Simulation summary

With DFT (r2SCAN), we obtain for Ni₈Ge₃Si (Pmm2) (+1.5% uniaxial deformation along [010], cell otherwise fixed) a ⟨dNN⟩ of 2.354 Å, a shortest bond length from Ge to its first coordination sphere of 2.275 Å and a maximum first-shell Ge–neighbour separation r_max of 2.642 Å. Calculations on Fe₄SnSi₃ (R3) with revPBE yield an average DOS within approximately ±0.2 eV of the Fermi level of 0.827 states/eV per atom, a DOS spin polarization near EF of -71.41 % and a maximum spin magnetic moment on a single atom of 1.405 μB. With DFT (LDA), we obtain for a sheet of hafnium nitride iodide (HfNI) an EA of 4.29 eV. Calculations on SiGe (R3̄m) (at the lattice parameters of SiSn) with DFT (LDA) yield a C33 of 77.69 GPa, a C44 of 39.70 GPa, a Poisson's ratio (Voigt–Reuss–Hill average) of -0.051, a longitudinal wave speed cL in a polycrystal of 4.985 km/s, a polycrystalline shear wave velocity of 3.610 km/s and a Debye temperature from elastic wave velocities of 393.2 K. With r2SCAN+D4, we obtain for H4AsF (P63mc) a theoretical band gap of 5.65 eV. With MACE-MPA-0+D3(BJ) (machine-learned potential), we obtain for CaGa2HfO6 (R-3) (at 3 GPa) an average volume per atom of 12.7 Å^3/atom. Calculations on Ba₂ZrSnO₆ (P4/mmm) with rigid-ion Morse (force field) yield a wavenumber of the lowest-lying optical phonon at the Brillouin zone centre (negative if imaginary) of 97.11 cm⁻¹. Calculations on scandium aluminate (ScAlO₃) (Cm) with DFT (PBEsol) yield a formation energy from the elements of -3.22 eV per atom. With DFT (r2SCAN), we obtain for hexagonal argentous oxide (under uniaxial strain of +2% in the [112̄0] direction) a D(EF) of 0.611 states/eV per atom, an average band velocity magnitude at EF of 3.763 10⁵ m/s, an elastic strain energy of 0.750 meV per atom and a uniaxial stress (tension positive) of 0.804 GPa. Calculations on GaAlAs₂ (Cm) with PET-MAD-S 1.6 (machine-learned potential) yield an average volume per atom of 22.9 Å^3/atom. Calculations on W₃Ge₂Si₄ (I4/mmm) (+0.75% (001) biaxial strain) with DFT (PBEsol) yield an average volume per atom of 14.1 Å^3/atom. Calculations on Cd₄Pb₂S₅Te (P3m1) with DFT (PBE) (remark: doubtful) yield a ⟨ε∞⟩ of 7.301 and a directionally averaged long-wavelength refractive index of 2.702. With MACE-MPA-0 (machine-learned potential), we obtain for inverse perovskite Ti₃AlN (-0.75% (001) biaxial strain) an elastic strain energy of 1.394 meV per atom and a ⟨σ∥⟩ (tension positive) of -2.157 GPa. Calculations on zinc-blende tin carbide with DFT (PBEsol) yield a bulk elastic modulus of 134 GPa. With DFT (PBE), we obtain for Rb₃Cl₂Br (P3̄m1) a hole conductivity effective mass (directional harmonic mean) of 1.553 m0, a modulus of rigidity (Hill average) of 7.31 GPa, an E_Hill of 18.94 GPa, a C11 of 25.48 GPa and a C12 of 9.31 GPa. Calculations on TiMn₄Al₈ (I4/mmm) (strained +6.75% in shear between [110] and [001]) with DFT (PBE) yield a ⟨dNN⟩ of 2.506 Å, a shortest bond length from Mn to its first coordination sphere of 2.440 Å and a maximum first-shell Mn–neighbour separation r_max of 2.636 Å.